Calculated properties

hexagonal ordered Si₀.₅Ge₀.₅ (No. 186), biaxially strained by -4.5% in the (11-20) plane, cell otherwise fixed by PBEsol => energy relative to the unstrained cell 60.21 meV/atom, mean in-plane stress, positive in tension -10.81 GPa
monoclinic MnFe₂Co (No. 10), (001) in-plane biaxial strain of -1% by MEAM (force field) => energy relative to the unstrained cell 2.320 meV/atom, mean in-plane stress, positive in tension -3.228 GPa
tetragonal TiCo₂Ta (No. 123), +1.2% [001]/[110] shear strain by SevenNet-0 (machine-learned potential) (remark: doubtful: it relaxed to a cell whose proportions differ from the given one's by over 8%) => energy relative to the unstrained cell 0.257 meV/atom, shear stress 0.493 GPa
Ga2Al4As3Sb3 (Cm), +2.25% shear strain between [100] and [010] by BLYP => energy relative to the unstrained cell 1.722 meV/atom, shear stress 0.875 GPa
trigonal Sc₂GaAlN₄ (No. 156), (0001) in-plane biaxial strain of -0.8% by CHGNet 0.3.0 (machine-learned potential) => energy relative to the unstrained cell 0.993 meV/atom, mean in-plane stress, positive in tension -1.629 GPa
monoclinic MgGeO₃ (No. 8), +1.5% [010]/[100] shear strain by PBE => energy relative to the unstrained cell 0.552 meV/atom, shear stress 1.026 GPa
trigonal InGaAlP₃ (No. 156), (0001) in-plane biaxial strain of -1% by PBEsol => energy relative to the unstrained cell 2.311 meV/atom, mean in-plane stress, positive in tension -1.712 GPa
monoclinic HfTi₂Ni₂Si₃ (No. 6), (001) in-plane biaxial strain of +2% by PET-OMat-S (machine-learned potential) => energy relative to the unstrained cell 5.236 meV/atom, mean in-plane stress, positive in tension 2.808 GPa